When an O atom (bonded to 1 In and 2 Ga; 2.95 Å from the defect) at an O vacancy (charge 0; the missing O was bonded to 1 In, 1 Ga and 1 Zn; nearest metals Ga at 1.6 Å, Zn at 1.8 Å, In at 2.0 Å, Zn at 3.4 Å and Ga at 3.5 Å) in amorphous phase of In-Ga-Zn-O with 1:2:1 cation stoichiometry is calculated with r2SCAN meta-GGA (remark: such values missed their lab check; a learned potential made the glass), the quadrupole coupling C_Q of ¹⁷O is 4.94 MHz and the field-gradient asymmetry η is 0.54.
We ran ωB97M-V//r2SCAN+rVV10 on the reaction Zn* + 2 Cl* + 2 THF(g) → Zn vacancy + ZnCl2(THF)2(g) at a top Zn atom (originally bonded to 4 Cl) on ZnCl2(100) (δ polymorph) (1.82 nm² cell) (remark: not checked against measurements) and found that its overall reaction energy per atom removed is 0.86 eV.
We ran ωB97M-V/SMD//B3LYP-D4 with no outer waters on aqueous-phase [Ga(C5HF6O2)(H2O)4]2+ (octahedral, singlet, ligand bound by 2 carbonyl O; ligand, in any protonation state: hexafluoroacetylacetonate) and found that its intrinsic atomic orbital charge on Ga is 1.40 e, its intrinsic atomic orbital charge on the hexafluoroacetylacetonate ligand is -0.40 e, its mean intrinsic atomic orbital charge per water ligand is 0.25 e and its intrinsic atomic orbital charge on the most positive H is 0.460 e.
When tetragonal (P42/nmc) Hf0.5Zr0.5O2 with Ga on 12.5% of the cation sites and Nb on 12.5% of the cation sites (stress-free, one quasi-random Hf12Zr12Ga4Nb4O64 cell) is calculated with HSE06 on r2SCAN+rVV10 geometries (remark: the same calculation in r2SCAN+rVV10 missed its lab check; the tetragonal cell is distorted, and is tetragonal only on average), the energy relative to the polar Pca21 phase is -20.2 meV per formula unit.
We ran ωB97X-D3(BJ) on gaseous BCl3(OH2)⁺ (doublet, cation of: aquatrichloroboron) and found that its zero-point energy is 0.915 eV, its lowest harmonic wavenumber is 160 cm-1 and its highest harmonic wavenumber is 3787 cm-1.
We ran B2GP-PLYP-D3(BJ)//ωB97X-D3(BJ) on the gas-phase dissociative ionization e⁻ + Ta(iPr)F4 → TaF4 + iPr⁺ + 2 e⁻ (remark: not checked against measurements) and found that its thermochemical threshold energy at 0 K is 10.12 eV.
When ZrF4 + Si2H6 → ZrHF3 + SiH3SiH2F (gas-phase ligand exchange) is calculated with r2SCAN-D4//ωB97X-D3(BJ) (remark: not checked against measurements), the reaction enthalpy at 298 K is 110.7 kJ/mol.
We ran RPBE-D3//r2SCAN+rVV10 on AlMe3 adsorbed on α-quartz SiO2(0001) with 9.7 geminal silanols per nm² (coverage 0.70 per nm², intact) (remark: the same calculation in r2SCAN+rVV10 missed its lab check; counts from the monomer, though the vapour can be largely dimers) and found that its adsorption energy (negative if bound) is -0.71 eV.